First-principles data

Q: What does r²SCAN+rVV10 give for tetragonal ordered Mg0.5Cd0.5SiP2 in No. 82?
A: The D_calc is 3.15 g cm⁻³, the energy relative to competing phases is -2 meV atom⁻¹ and the cohesive energy (E_coh) is 3.77 eV atom⁻¹.